We ran DFT-LDA on UFeAs2 (space group P4/nmm) and found that its computed electronic band gap is 0.00 eV.